DFT results

compound & case & theory & remark & result \\
\hline
amorphous In-Zn oxide (In:Zn = 5:1) & O atom (bonded to 4 In; 2.95 Å from the defect) at interstitial H (charge -1; as a hydroxyl; nearest metals Zn at 2.5 Å, In at 2.6 Å, In at 2.6 Å, In at 2.7 Å and In at 3.1 Å) & LAK on r2SCAN geometries & such values missed their lab check; a learned potential made the glass; it may ionize in a larger cell; metals trap two of the electrons, and in HSE06 such forms are almost never as stable as charge +1; includes a lasting rearrangement of the glass & ¹⁷O quadrupolar coupling constant C_Q 2.91 MHz \\
bare Si$_{0.5}$Ge$_{0.5}$(100)-p(2×2) with asymmetric dimers & one impact of a neutral 50 eV Ar atom, incident along the normal, on a line that passes 0.80 Å from Ge at the top and 1.81 Å from Ge 1.5 Å below the top, slab at 0 K & r2SCAN molecular dynamics & not checked against measurements; not converged with the k-mesh; one trajectory, not a mean & number of bonds of the slab remaining broken among retained atoms, after relaxation 20; post-relaxation number of new bonds between the remaining slab atoms 24 \\
bare GaN(10$\bar{1}$0) & band of the Ga-Cl stretch of Cl bonded to Ga (one mode per cell) at the reacting site after the step MoO2Cl2 → MoO2Cl* + Cl*, 1.0 nm² cell & rev-vdW-DF2 & the product may have lower forms & average interatomic distance in the bonds that stretch 2.168 Å \\
α-cristobalite SiO2(101) with 4.9 single silanols per nm² & reaction Sn-O-H* + Sn(NMe2)4 → Sn-O-Sn(NMe2)3* + HNMe2 (next cycle's ligand exchange; following O-H* + SnCl4 → O-SnCl3* + HCl and then O-SnCl3* + H2O → O-SnCl2(OH)* + HCl and then O-SnCl2(OH)* + H2O → O-SnCl(OH)2* + HCl and then O-SnCl(OH)2* + H2O → O-Sn(OH)3* + HCl; the grafted Sn is bonded to one O and one OH of the surface), 1.63 nm² cell & HSE06-D3(BJ)//r2SCAN+rVV10 & not checked against measurements; the starting surface has a lower form & ΔE$_{ads}$ of the pre-reaction complex (negative when bound) -1.83 eV; ΔE$_{rxn}$ (separated reactants → separated products) -1.14 eV; overall reaction energy at the most favourable site found (isolated reactants → isolated products) -1.57 eV; reaction energy from isolated reactants to adsorbed products (before desorption) -2.46 eV; E$_{des}$ of the gas-phase product 1.33 eV \\